DFT results

* Hf4Al3C6 (P63/mmc): DFT (r2SCAN) Hf 5d partial density of states at the Fermi level per eV per Hf atom 0.14, Al 3p partial density of states at the Fermi level per eV per Al atom 0.004, C 2p partial density of states at the Fermi level per eV per C atom 0.037
* Ta11Nb (Cmmm): DFT (r2SCAN) real part of the dielectric function at 633 nm -4.4, ε″(633 nm) 6.5
* Pd6Au5Sn (Immm): DFT (r2SCAN) bare conduction-electron plasma energy E_p 5.55 eV, lowest unscreened intraband plasma energy over electric-field directions 5.26 eV, negative of the ratio of the real to the imaginary part of the permittivity at 633 nm 0.53, solar absorptance at zero transmittance 35 %, visible light transmittance of a 10 nm film 28 %, spectral width of the hyperbolic regime 0.00 eV
* C13H9N5O2 (P-1): hybrid DFT (HSE06) calculated minimum direct band gap 3.00 eV, calculated band gap with SOC 2.94 eV
* Cr₄GeAsN₂ (P-6m2, no. 187): DFT (r2SCAN) As quadrupolar coupling constant C_Q (absolute value) 56.5 MHz, highest ν_NQR(As) 28.2 MHz, EFG tensor eigenvalue V_zz for N -0.17 ×10²¹ V/m², EFG asymmetry parameter η at the N site 0.00, N quadrupolar coupling constant C_Q (absolute value) 0.083 MHz, highest ν_NQR(N) 0.062 MHz
* ErPdGa₂ (Cmcm, no. 63): DFT (r2SCAN) number of electrons in occupied 5d states per Er atom 2.1, Er 5d-band center vs. E_F (occupied states) -2.64 eV, number of electrons in occupied 4d states per Pd atom 9.2, Pd 4d-band center vs. E_F (occupied states) -3.60 eV, number of electrons in occupied 4s states per Ga atom 1.0, Ga 4s-band center vs. E_F (occupied states) -6.78 eV
* Ba₈BiSb₃I₄ (R-3m, no. 166): r2SCAN+rVV10 average Bader volume of Ba 31.6 Å3, average Bader volume of Bi 61.8 Å3, average Bader volume of Sb 60.1 Å3, average Bader volume of I 58.0 Å3
* Ca4PtAg2 (R-3m): DFT (r2SCAN) average Bader volume of Ca 16.2 Å3, average Bader volume of Pt 36.1 Å3, average Bader volume of Ag 43.5 Å3